DFT results

formula & case & method & remark & Hf 4f7/2 binding energy (referenced to the vacuum level of the adsorbate-free surface, calibrated to one measured line) [eV] \\
\hline
bare m-HfO2(001) surface & surface Hf atom (bonded to 6 O; 0.9 Å below the adsorbate-free surface's top heavy atom) beside reacted SiHMe3 (split into C3H9Si (on Hf and O) and H (on Hf)), surface coverage 0.95 nm⁻² & HSE06 ΔSCF on r2SCAN+rVV10 geometries & its lab check passed, but had no case like this; the surface is metastable, as it has a lower form; its calibration, in a metal, may not carry over; other products may be lower; less sure for a transition metal in a compound & 22.06 \\